alpha-Mo3Gd2O12
functional: r2SCAN+U with independent particles and r2SCAN+U's gap, at 589 nm
birefringence at 589 nm, if that lies below the direct gap: 0.119
refractive index at 589 nm, if that lies below the direct gap: 2.32

hexagonal perovskite MgRbH3 (P63/mmc)
functional: r2SCAN with independent particles and HSE06's gap, at 589 nm
birefringence at 589 nm, if that lies below the direct gap: 0.003
refractive index at 589 nm, if that lies below the direct gap: 1.83

scheelite-type ZrGeO4
functional: r2SCAN with independent particles and HSE06's gap, at 589 nm
birefringence at 589 nm, if that lies below the direct gap: 0.051
refractive index at 589 nm, if that lies below the direct gap: 2.06

ZrCaGeO5 (P-1)
functional: r2SCAN with independent particles and HSE06's gap, at 589 nm
birefringence at 589 nm, if that lies below the direct gap: 0.083
refractive index at 589 nm, if that lies below the direct gap: 1.88